compound; space group; system; theory; remark; result
SiHI3 surface species on a NbSi2(10-12) slab with silicon termination; -; -; r2SCAN+rVV10//rev-vdW-DF2; "the same calculation in rev-vdW-DF2 missed its lab check; an adsorbate has partly split; some starts fell apart, so it may be short-lived"; "adsorption energy (negative if bound) -1.69 eV; formation energy (against HI(g), SiH4(g) and H2(g)) -3.79 eV"
polar orthorhombic (Pca21) Hf0.5Zr0.5O2 with Sc on 6.25% of the cation sites and compensating vacancies on 1.56% of the O sites; -; (001) film at +2% biaxial strain, one quasi-random Hf15Zr15Sc2O63 cell, single domain, axis 1 the long one and 3 along the polarization as counted from fluorite; DFT (LDA); not checked against measurements; "elastic constant C11 316 GPa; elastic constant C22 372 GPa; elastic constant C33 352 GPa; elastic constant C23 117 GPa; elastic constant C13 100 GPa; elastic constant C12 108 GPa"
Y3Ni7B2; P63/mmc, No. 194; at the r2SCAN equilibrium geometry; LAK + Boltzmann transport with a constant mean free path; not checked against measurements; "transverse orbital magnetoresistance Δρ/ρ (averaged over three axes, with field times mean free path at 100 T nm) 3.4 %; transverse orbital magnetoresistance Δρ/ρ (averaged over three axes, with field times mean free path at 1000 T nm) 57 %; longitudinal orbital magnetoresistance Δρ/ρ (averaged over three axes, with field times mean free path at 100 T nm) 1.6 %; longitudinal orbital magnetoresistance Δρ/ρ (averaged over three axes, with field times mean free path at 1000 T nm) 22 %"
pre-reactive complex of the abstraction TiI4 + SiCl3 → TiI3 + SiCl3I in the gas phase; -; doublet state; PBE0-D3(BJ)//ωB97X-D3(BJ); not checked against measurements; enthalpy at 298 K relative to the separated reactants -42.5 kJ/mol
beta-Si3N4; P63/m, No. 176; Zr_Si defect, lowest-energy configuration for each charge state; hybrid DFT (HSE06); not checked against measurements; "relaxation volume (charge -1, Fermi level at the valence band top) 14.2 Å³; relaxation volume (charge -1, Fermi level at the conduction band bottom) 12.0 Å³"
amorphous sp² network of BN; -; reaction B-N + NH3 → B-NH2 + H-N of one molecule with one B-N bond, reactant state with the molecule at one representative scissile bond (1.47 Å), target B centre bound to 3 N, leaving-group N bound to 3 B at 110° and 122° to the scissile bond; r2SCAN+rVV10; "the glass is a bond-switching model; other bonds change too"; "distance from the attacked B to the leaving N 1.48 Å; distance from the attacked B to the molecule's N 3.52 Å; distance from the molecule's N to the transferred H 1.03 Å; distance from the leaving N to the transferred H 3.97 Å"
parallel bilayer of GaSe-type AlS on H-MoTe2 in AbA AbbA stacking; -; stacking sequence read from the bottom up, capital letters denote anions, lattice-matched by strain; HSE06-D3(BJ) on r2SCAN+rVV10 geometries; "not checked against measurements; sensitive to the layer spacing, which this method didn't relax"; energy relative to AbA BccB stacking 113.25 meV per unit cell
CH3C(O)CHC(CH2)O adsorbed on Ni(111); -; -; rev-vdW-DF2; -; "net Bader charge on the adsorbate -0.98 e; work function change on adsorption (one adsorbate per 0.85 nm²) -0.82 eV; highest harmonic wavenumber of the adsorbate 3069 cm-1"
the reaction AlHI2* → AlHI* + I* on Al/Rh-terminated RhAl(110); -; -; rev-vdW-DF2; "this method missed its lab check; a bond is so stretched that an adsorbate may be little more than its pieces"; activation barrier from the adsorbed reactant 0.11 eV
gas-phase ion-pair formation e⁻ + Zr(NMe2)4 → Zr(NMe2)3⁺ + NMe2⁻ + e⁻; -; -; B2GP-PLYP-D3(BJ)//ωB97X-D3(BJ); not checked against measurements; thermochemical threshold energy at 0 K 8.48 eV
cyclo-C(CHCH3)CHCHCHCH adsorption structure on Ru(0001); -; -; rev-vdW-DF2; this method missed its lab check on binding energies; "harmonic free energy of adsorption at 10 Pa (200 °C) -2.33 eV; harmonic free energy of adsorption at 10 Pa (300 °C) -2.03 eV; harmonic free energy of adsorption at 10 Pa (400 °C) -1.73 eV"
non-crystalline Al2O3 with 7.2 OH nm⁻², on which O-H* + WCl5 → O-WCl4* + HCl has taken place; -; reaction WCl4* + H2 → WHCl3* + HCl, at a gas pressure of 10 Pa, in a 1.11 nm² simulation cell; transition-state theory on optB88-vdW//r2SCAN+rVV10; "not checked against measurements; one patch of a glass that a learned potential made; the precursor's own reaction is doubtful; the slab has a lower form"; "Arrhenius activation energy of the reaction from the adsorbed state (250 °C) 0.94 eV; log10 of the rate constant of the reaction from the adsorbed state in s⁻¹ (250 °C) 2.6; log10 of the reverse rate constant in s⁻¹ (250 °C) 7.9; Arrhenius activation energy of desorption of the gaseous product (250 °C) 0.46 eV; log10 of the rate constant of desorption of the gaseous product in s⁻¹ (250 °C) 10.8; log10 of the reaction probability per collision (250 °C) -12.8"